First-principles data

r2SCAN gives Li migration by the interstitial mechanism in cubic BAs (space group F-43m) (path: the lowest for long-range travel, charge +1) (remark: not checked against measurements) a barrier height for migration of 1.39 eV, a ΔVm (> 0 if the migration barrier rises under compression) of 2.8 Å^3, a strain derivative of the migration barrier for biaxial strain in the (001) plane (tensile positive) of -38 meV/%, a smallest signed change in migration barrier per unit tensile strain over all orientations, uniaxial stress along [110] of -42 meV/% and an upper limit over orientations of the slope of hopping barrier versus tensile strain, uniaxial loading along [110] of 5 meV/%. PBEsol gives diffusion of the Al vacancy along the Σ5 (210)[001] symmetric tilt grain boundary in CsCl-type RuAl (remark: not checked against measurements) a migration energy barrier in the [001] direction of 1.55 eV and a migration energy barrier in the [12̄0] direction of 2.79 eV. PBEsol on r2SCAN geometries gives interstitial platinum diffusion in cobalt disilicide (space group Fm3̄m) (remark: not checked against measurements) a barrier to long-range 3D migration of 3.13 eV and a dissolution energy of Pt at the rate-limiting saddle point (reference: bulk platinum) of 2.56 eV. RPBE gives diffusion of the Si vacancy along the coincidence interface of C54 TiSi2(001) with Si-terminated 3C-SiC(111) (coincidence cell of 3:7 surface cells, in-plane misorientation 10.7°, SiC slab strained by 1.6% and 1%, a axis shortest and c axis longest) (remark: the same calculation in r2SCAN missed its lab check; an idealized interface; may depend on the cell's width) a migration energy barrier in the [110] direction of 1.18 eV, a migration activation energy in-plane, at right angles to [110] of 1.18 eV, a lowest activation energy for migration along the boundary minus that in the bulk of 0.77 eV and a migration barrier in the easiest direction minus the bulk's, plus the segregation energy of -0.99 eV.